ωB97M-V/C-PCM//B3LYP-D4 gives the oxidation reaction between H$_{2}$O$_{2}$(aq) and the silicon-carbon bond of Si(OH)$_{3}$-CH$_{3}$ (cluster representation of a low-permittivity organosilicate) (explicit solvation by 3 extra waters, 1 molar etchant, oxidation in more than one elementary step) (remark: this method missed its lab check; the change with temperature is unreliable; probably too high, as this functional overestimates saddles with a long O-O bond) a log10 of the pseudo-first-order Eyring rate constant per bond in s⁻¹ at 80 °C and 1 mol/L etchant of -14.7. DLPNO-CCSD(T)/CBS//B3LYP-D4 plus ωB97M-V/SMD solvation gives the aqueous-phase hydrolysis of the Si-N linkage by water in the Si(CH$_{3}$)(OH)$_{2}$-NHSiH$_{3}$ cluster representing SiCN (in neat water with 3 additional explicit waters, associative route) (remark: this method missed its lab check; the change with temperature is unreliable; ωB97M-V's Si-N barriers are far below those from measured etch rates) a log10 k (Eyring, per bond, k in s⁻¹, 80 °C, pure water) of -4.9 and a log10 k (Eyring, per bond, k in s⁻¹, 160 °C, pure water) of -3.4. r²SCAN-D4/SMD//B3LYP-D4 predicts that the aqueous cleavage of the Si-N bond of Si(NHSiH3)2(NH2)-NH2 (a cluster model of silicon nitride) by OH⁻ (3 further explicit waters, etchant at 1 mol/L, associative path) (remark: this method missed its lab check; the change with temperature is unreliable; ωB97M-V's Si-N barriers are far below those from measured etch rates) has a log10 of the pseudo-first-order Eyring rate constant per bond in s⁻¹ at 80 °C and 1 mol/L etchant of 2.9. r²SCAN-D4/SMD//B3LYP-D4 predicts that Si-O bond breaking (Sn silicate cluster: Si(OH)$_{3}$-OSn(OH)$_{3}$, etchant: H$_{3}$PO$_{4}$, solvent: water) (associative attack at 1 molar etchant, with 3 more water molecules included explicitly) (remark: this method missed its lab check; the change with temperature is unreliable; the metal has fewer neighbors than in many solids, so may react far more easily than its film; the metal may hold too few waters; forms with a further bridge, which can be much lower, were left out) has a log10 of the pseudo-first-order Eyring rate constant per bond in s⁻¹ at 80 °C and 1 mol/L etchant of 4.7 and a log10 of the pseudo-first-order Eyring rate constant per bond in s⁻¹ at 160 °C and 1 mol/L etchant of 6.2. r²SCAN-D4/SMD//B3LYP-D4 predicts that the breaking of the Sc-N bond in a cluster model of ScN, Sc(OH)$_{2}$(H$_{2}$O)-NHSc(OH)$_{2}$(H$_{2}$O), on reaction with F⁻ in the aqueous phase (explicit solvation by 3 further H2O, 1 mol dm⁻³ etchant, mechanism in which the metal first coordinates the new ligand) (remark: this method missed its lab check; the change with temperature is unreliable; the metal has fewer neighbors than in many solids, so may react far more easily than its film; the metal may hold too few waters; ωB97M-V's barriers on metals are below measured ones; forms with a further bridge, which can be much lower, were left out) has a log10 of the pseudo-first-order Eyring rate constant per bond in s⁻¹ at 80 °C and 1 mol/L etchant of 7.3. PBE0-D3(BJ)/SMD//B3LYP-D4 predicts that the aqueous cleavage of the B-O bond of [B(OH)F2-OSiH3]⁻ (a cluster model of borosilicate glass) by water (helped by H3PO4) (extra explicit H2O: 3, etchant: 1 mol/L, mechanism: dissociative) (remark: this method missed its lab check; the change with temperature is unreliable) has a log10 of the pseudo-first-order Eyring rate constant per bond in s⁻¹ at 80 °C and 1 mol/L etchant of 1.4 and a log10 of the pseudo-first-order Eyring rate constant per bond in s⁻¹ at 160 °C and 1 mol/L etchant of 1.8. LC-ωPBE-D3(BJ)/SMD//B3LYP-D4 predicts that the reaction in water in which HO$_{2}$⁻ oxidizes the Si-H bond of Si(GeH$_{3}$)$_{2}$(OH)-H (a molecular model of SiGe) (explicit solvation by 3 extra waters, 1 molar etchant, oxidation in more than one elementary step) (remark: this method missed its lab check; the change with temperature is unreliable) has a log10 of the pseudo-first-order Eyring rate constant per bond in s⁻¹ at 80 °C and 1 mol/L etchant of -1.4. ωB97M-V/C-PCM//B3LYP-D4 predicts that the reaction of F⁻ with the GeH$_{2}$(GeH$_{3}$)–H cluster model of Ge that breaks the Ge–H bond in water (1 M etchant, +3 explicit H2O, direct reaction, no adduct formed) (remark: this method missed its lab check; the change with temperature is unreliable; ωB97M-V's barriers for Ge and SiGe are far above those from measured etch rates) has a log10 of the pseudo-first-order Eyring rate constant per bond in s⁻¹ at 80 °C and 1 mol/L etchant of -14.4. ωB97M-V/C-PCM//B3LYP-D4 gives H$_{2}$O$_{2}$-mediated oxidation of the Si–Si bond of SiH$_{2}$(OH)-Si(SiH$_{3}$)$_{2}$GeH$_{3}$ (a molecular model of SiGe) in water (explicit solvation by 3 extra waters, 1 molar etchant, oxidation in more than one elementary step) (remark: this method missed its lab check; the change with temperature is unreliable) a log10 of the pseudo-first-order Eyring rate constant per bond in s⁻¹ at 80 °C and 1 mol/L etchant of -1.6. LC-ωPBE-D3(BJ)/SMD//B3LYP-D4 predicts that the aqueous cleavage of the Si-H bond of Si(OSiH3)3-H (a cluster model of silicon's native oxide) by HO2⁻ (keeping its O-O bond) (associative attack at 1 molar etchant, with 3 more water molecules included explicitly) (remark: this method missed its lab check; the change with temperature is unreliable) has a log10 of the pseudo-first-order Eyring rate constant per bond in s⁻¹ at 80 °C and 1 mol/L etchant of 3.6. DLPNO-CCSD(T)/CBS//B3LYP-D4 plus ωB97M-V/SMD solvation gives the cleavage of the Si–Ge bond by aqueous OH⁻ in the SiH$_{3}$-GeH$_{3}$ cluster model of SiGe (associative attack at 1 molar etchant, with 3 more water molecules included explicitly) (remark: this method missed its lab check; the change with temperature is unreliable; ωB97M-V's barriers for Ge and SiGe are far above those from measured etch rates) a log10 of the pseudo-first-order Eyring rate constant per bond in s⁻¹ at 80 °C and 1 mol/L etchant of 2.7. LC-ωPBE-D3(BJ)/SMD//B3LYP-D4 predicts that the aqueous cleavage of the Si-N bond of Si(NH2)3-NHSiH3 (a cluster model of silicon nitride) by NH3 (3 further explicit waters, etchant at 1 mol/L, associative path) (remark: this method missed its lab check; the change with temperature is unreliable; ωB97M-V's Si-N barriers are far below those from measured etch rates) has a log10 of the pseudo-first-order Eyring rate constant per bond in s⁻¹ at 80 °C and 1 mol/L etchant of -4.2. r²SCAN-D4/SMD//B3LYP-D4 gives Ge-Ge scission by H2O(l) (Ge model cluster: Ge(OH)$_{3}$-GeH$_{3}$) (in neat water with 3 additional explicit waters, associative route) (remark: this method missed its lab check; the change with temperature is unreliable; ωB97M-V's barriers for Ge and SiGe are far above those from measured etch rates) a log10 k (Eyring, per bond, k in s⁻¹, 80 °C, pure water) of -9.8 and a log10 k (Eyring, per bond, k in s⁻¹, 160 °C, pure water) of -7.3. DLPNO-CCSD(T)/CBS//B3LYP-D4 plus ωB97M-V/SMD solvation gives the reaction of SiH$_{3}$-H with F⁻ in water that breaks the Si–H bond (associative attack at 1 molar etchant, with 3 more water molecules included explicitly) (remark: this method missed its lab check; the change with temperature is unreliable) a log10 of the pseudo-first-order Eyring rate constant per bond in s⁻¹ at 80 °C and 1 mol/L etchant of -5.4. LC-ωPBE-D3(BJ)/SMD//B3LYP-D4 gives the aqueous cleavage of the Si-N bond of Si(NH2)3-NH2 (a cluster model of silicon nitride) by water (helped by NH3) (3 further explicit waters, etchant at 1 mol/L, associative path) (remark: this method missed its lab check; the change with temperature is unreliable; ωB97M-V's Si-N barriers are far below those from measured etch rates) a log10 of the pseudo-first-order Eyring rate constant per bond in s⁻¹ at 80 °C and 1 mol/L etchant of 1.2. r²SCAN-D4/SMD//B3LYP-D4 predicts that the aqueous cleavage of the Si-N bond of Si(NHSiH3)3-NH2 (a cluster model of silicon nitride) by HF with acetic acid (3 further explicit waters, etchant at 1 mol/L, its parts already together, associative path) (remark: this method missed its lab check; the change with temperature is unreliable; ωB97M-V's Si-N barriers are far below those from measured etch rates) has a log10 of the Eyring rate constant per bond (s⁻¹) at 80 °C and 1 M preassociated etchant of 8.6.